Calculated properties

gaseous TiCl(NH2)3, name: triamidochlorotitanium | binary-encounter-Bethe (BEB) theory on G0W0 levels//ωB97X-D3(BJ) (remark: not checked against measurements) | electron-impact ionization rate coefficient (Maxwellian electrons, kT = 2 eV) 4.8e-16 m³/s | electron-impact ionization rate coefficient (Maxwellian electrons, kT = 3 eV) 3.9e-15 m³/s | electron-impact ionization rate coefficient (Maxwellian electrons, kT = 5 eV) 2.4e-14 m³/s | electron-impact ionization rate coefficient (Maxwellian electrons, kT = 10 eV) 1.2e-13 m³/s
fluorite CaF$_2$, H$_\text{i}$, overall spin moment 0 μB when the defect charge is +1, 1 μB when it is 0 | r²SCAN (remark: one charge is never the lowest (negative U); from an extrapolated curve; such values missed their lab check) | relaxation energy (charge 0, from the geometry of charge +1) 6.21 eV
amorphous multicomponent oxide with In, Ga and Zn cations in a mole ratio of 3:2:1, O atom (bonded to 3 Ga at 1.83 to 1.89 Å), pristine structure from quench run 5 | HSE06 on r²SCAN geometries (remark: such values missed their lab check; a learned potential made the glass) | quadrupole coupling C_Q of ¹⁷O 5.37 MHz
4H-SiC (P6$_3$mc), Mg$_\text{Si}$-Ti$_\text{Si}$, Si(h) and Si(k) sites, total magnetization 3 μ_B (q = +1) and 2 μ_B (q = 0) | DD-r²SCAN (remark: the spin is unsure; the pair isn't bound at some charges) | mass-weighted displacement ΔQ between the charge states (+1/0) 0.81 amu^½ Å | largest displacement of an atom between the charge states (+1/0) 0.09 Å
Pt$_2$Si (I4/mmm), freestanding 1.89 nm (001) film, 13 atomic layers, Si-terminated on both sides, T = 300 K, transport along [010] | PBEsol on rescaled r²SCAN geometries (remark: not checked against measurements) | ballistic conductance per width (Fermi level shifted by -0.2 eV) 10.3 G₀/nm | ballistic conductance per width (Fermi level shifted by -0.1 eV) 10.0 G₀/nm | ballistic conductance per width (Fermi level shifted by +0.1 eV) 10.1 G₀/nm | ballistic conductance per width (Fermi level shifted by +0.2 eV) 9.82 G₀/nm
free-standing Hf$_{0.5}$Zr$_{0.5}$O$_2$ slab (parent phase: polar orthorhombic Pca21, orientation: (101), cation layers: 8), both faces modified, each with 1 × (2 Cl replacing one O) per 37 Å² cell, Hf and Zr occupying alternate planes, polar along c | r²SCAN+rVV10 (remark: not checked against measurements; it may have no barrier to the lower form; only metastable) | vacuum level at the polarization's positive face minus that at its negative face -1.80 eV
aqueous-phase scission of the silicon–germanium bond in Si(GeH$_3$)(OH)$_2$-GeH$_3$ (a molecular model for SiGe) by the HF$_2$⁻ ion, plus 2 explicit H2O, etchant conc. 1 M, proceeding associatively | ωB97M-V/SMD//B3LYP-D4 (remark: this method missed its lab check; ωB97M-V's barriers for Ge and SiGe are far above those from measured etch rates) | gas-phase electronic part of the Gibbs energy barrier at 25 °C -83.1 kJ/mol | continuum solvation part of the Gibbs energy barrier at 25 °C 70.6 kJ/mol | zero-point part of the Gibbs energy barrier at 25 °C 8.0 kJ/mol | thermal enthalpy part of the Gibbs energy barrier at 25 °C -0.1 kJ/mol | entropic (-TΔS) part of the Gibbs energy barrier at 25 °C 51.2 kJ/mol
defect complex V_In + 2 H near the heterointerface of an amorphous HfO$_2$ film on amorphous In$_2$O$_3$, at a depth of 0.8 Å in amorphous In$_2$O$_3$ from interface 1 | r²SCAN (remark: one site in one model; not checked against measurements) | binding energy (positive if bound) relative to 2 free H atoms (charge -1 before and after) 9.44 eV | binding energy (positive if bound) relative to 2 free H atoms (Fermi level at mid-gap of amorphous In2O3) 9.36 eV | binding energy (positive if bound) relative to 2 free H atoms (Fermi level at the CBM of amorphous In2O3) 8.36 eV
free-standing HfO$_2$ slab (parent phase: tetragonal P42/nmc, orientation: (101), cation layers: 6), indexed on a 3.6 × 3.6 × 5.2 Å cell, with 2 H2O taken up on each face, doped with 1 Ti for Hf per 45 Å² cell, dopants in the second cation layer at the face with the lower vacuum level before doping | r²SCAN on r²SCAN+rVV10 geometries (remark: not checked against measurements; the doped film is only metastable; sensitive to the arrangement of H) | change on doping in the vacuum-level step (face with the higher vacuum level before doping minus face with the lower vacuum level before doping) 0.48 eV
a single Bi adatom at a close-packed step of V(110) | transition-state theory on PBEsol (remark: the same calculation in r2SCAN+rVV10 missed its lab check on barriers; the adatom is metastable, as it's lower once it enters or rearranges the surface) | rate per path of descending the step by a hop (25 °C) 1.2e-05 s⁻¹ | rate per path of descending the step by a hop (100 °C) 0.032 s⁻¹ | rate per path of descending the step by a hop (250 °C) 270 s⁻¹ | rate per path of descending the step by a hop (400 °C) 40000 s⁻¹
amorphous ternary oxide containing indium and zinc in a mole ratio of 1 to 5, In atom (bonded to 5 O; 2.94 Å from the defect) at interstitial H (charge -1; as a hydroxyl; nearest metals Zn at 2.4 Å, Zn at 2.5 Å, Zn at 2.7 Å, Zn at 2.8 Å and Zn at 2.8 Å) | r²SCAN (remark: such values missed their lab check, which had only other elements; a learned potential made the glass; it may ionize in a larger cell; metals trap two of the electrons, and in HSE06 such forms are almost never as stable as charge +1; the sign means little, as η is near 1) | quadrupole coupling C_Q of ¹¹⁵In -235 MHz | field-gradient asymmetry η 0.94
amorphous Si2N2O, reaction Si-N + H2S → Si-SH + H-N of one molecule with one Si-N bond, at one 1.73 Å bond picked as typical, with the attacked Si bonded to 1 O and 3 N, and the leaving N to 3 Si at angles of 108° and 111° to the bond | r²SCAN+rVV10 (remark: a learned potential made the glass; the attacked bond doesn't fully break) | zero-point correction to the transition-state energy (relative to the free gas and the empty glass) 0.05 eV | zero-point correction to the reaction energy (from the free gas and the empty glass) 0.18 eV
clean (010)-oriented NiSi surface (Pnma convention, b shorter than a and c), C atom (bonded to 2 H and O, and to Si of the surface) of intact adsorbed HCHO, adsorption density 0.89 nm⁻² | PBEsol ΔSCF on r²SCAN+rVV10 geometries (remark: its lab check passed, but had no case like this; the thin slab distorts; the surface is metastable, as it has a lower form) | core-level C 1s binding energy (from the Fermi level, calibrated to one measured line) 285.11 eV
Mo (Im$\bar{3}$m), freestanding 1.18 nm (111) film, slab of 13 atomic layers, ordered F adlayer (5.8 atoms/nm²) on the top surface | RPBE on rescaled r²SCAN geometries | density of states at the Fermi level (per atom of the conductor) 0.694 states/(eV atom)
Ti at the Σ3 (112) coherent twin (symmetric tilt about [1$\bar{1}$0]) in bcc W, replacing W, 1.36 solute atoms per nm² | LAK + Landauer transport (remark: the same calculation in r2SCAN missed its lab check on pure metals' clean boundaries; the solute hardly binds there; the solute's site lies off the boundary plane; the functionals differ widely on the added resistance; may not be converged) | specific resistance added to the clean boundary's 0.14 fΩ m² | specific resistance 1.25 fΩ m² | mean electron reflection probability 47.7 % | Landauer conductance per area 0.3825 ×10¹⁵ S/m²
α-Al$_2$O$_3$ (R$\bar{3}$c), Ca$_\text{Al}$-H$_\text{i}$, charge +2, spin 1, about C1 symmetry, nucleus: O with 4 Al at 1.88 to 2.12 Å and 1 O at 2.14 Å, 7.11 Å from the atom with the most spin | HSE06 | principal ¹⁷O hyperfine value (smallest in size) 9.86 MHz | principal ¹⁷O hyperfine value (middle in size) 9.96 MHz | principal ¹⁷O hyperfine value (largest in size) -104 MHz | core-polarization part of the isotropic ¹⁷O hyperfine coupling 32.1 MHz